Calculated properties

| compound | space group | case | theory | DFT-PBEsol per-axis ⟨u²⟩^(1/2) of V at T = 298 K [Å] |
|---|---|---|---|---|
| YVO4 | I41/amd | element: V | PBEsol, harmonic | 0.068 |